First-principles data

Task: estimate the r²SCAN result for the (100) surface plane of B19 PtNb.
Answer: surface formation energy 2.3 J m-2

Q: What does r²SCAN+rVV10 give for intermetallic SrHg₂In₂ [I4/mmm, No. 139]?
A: The shear modulus μ is 21 GPa and the modulus of elasticity is 55 GPa.

Q: What does r²SCAN give for Hf₅C₄N [Immm, No. 71]?
A: The D_calc is 12.86 g/cc, the E_hull (compound itself excluded from the hull) is -2 meV per atom, the E_coh is 8.01 eV atom⁻¹ and the DOS at the Fermi level is 0.14 per eV per atom.

Task: estimate the r²SCAN result for MgO [Fm-3m].
Answer: D_calc 3.60 g/cc and E_coh 5.25 eV atom⁻¹
Measurements on MgO (Fm-3m) find a density of 3.6 g/cm³ (periclase, cubic) and a cohesive energy of 1000 kJ/mol.